Simulation summary

1. Cu2MnSiTe4 (I-42m): r²SCAN+rVV10 DOS-weighted average of E − E_VBM over occupied Te 5s states -11.75 eV, number of 5p electrons per tellurium atom in filled states 4.6, DOS-weighted average of E − E_VBM over occupied Te 5p states -3.30 eV
2. Rb2NaTl3Br6 (C2/m): r²SCAN+rVV10 DOS-weighted average of E − E_VBM over occupied Br 4p states -1.34 eV
3. PaI4Cl (I4/m): r²SCAN+rVV10 DOS-weighted average of E − E_VBM over occupied Cl 3p states -3.75 eV
4. RbPtPaS3 (Cmcm): r²SCAN+rVV10 DOS-weighted average of E − E_VBM over occupied Pa 5f states -1.91 eV, number of 3p electrons per sulfur atom in filled states 4.5, DOS-weighted average of E − E_VBM over occupied S 3p states -3.86 eV
5. Ba2CeInSe5 (Cmc2_1): r²SCAN+rVV10 DOS-weighted average of E − E_VBM over occupied In 5s states -7.08 eV, number of 5p electrons per indium atom in filled states 1.6, number of 4p electrons per selenium atom in filled states 4.9, DOS-weighted average of E − E_VBM over occupied Se 4p states -2.78 eV
6. NiInCr4S8 (F-43m): DFT-r2SCAN DOS-weighted average of E − E_VBM over occupied Cr 3d states -2.64 eV, number of 3p electrons per sulfur atom in filled states 4.7, DOS-weighted average of E − E_VBM over occupied S 3p states -3.75 eV
7. Ba5InTe6 (C2/m): r²SCAN+rVV10 DOS-weighted average of E − E_VBM over occupied Te 5s states -10.07 eV, number of 5p electrons per tellurium atom in filled states 5.2, DOS-weighted average of E − E_VBM over occupied Te 5p states -1.67 eV
8. CdSnAsP (I212121): r²SCAN+rVV10 DOS-weighted average of E − E_VBM over occupied As 4s states -10.69 eV, number of 4p electrons per arsenic atom in filled states 4.0, DOS-weighted average of E − E_VBM over occupied As 4p states -2.50 eV, number of 3p electrons per phosphorus atom in filled states 4.1, DOS-weighted average of E − E_VBM over occupied P 3p states -2.73 eV
9. PaBrCl4 (Pnnm): r²SCAN+rVV10 DOS-weighted average of E − E_VBM over occupied Cl 3p states -1.23 eV
10. NaCuPaS3 (Cmcm): DFT-r2SCAN DOS-weighted average of E − E_VBM over occupied S 3p states -4.03 eV
11. C6H18Si2Te (C2/c): r²SCAN+rVV10 DOS-weighted average of E − E_VBM over occupied Te 5s states -9.88 eV, number of 5p electrons per tellurium atom in filled states 4.5, DOS-weighted average of E − E_VBM over occupied Te 5p states -1.13 eV
12. Cs2TiSeS2 (Cmcm): r²SCAN+rVV10 DOS-weighted average of E − E_VBM over occupied S 3p states -1.95 eV